MoP in #187, Fe diffusion via vacancies, P sublattice, paired with V_P, rich limits at the elemental references or the onset of spontaneous vacancy formation, other compounds not considered; r2SCAN (remark: this method missed its lab check; an upper bound; diffusion in real samples may be far faster); activation energy for diffusion including vacancy formation in the molybdenum-rich limit 3.65 eV; activation energy for diffusion including vacancy formation in the phosphorus-rich limit 5.06 eV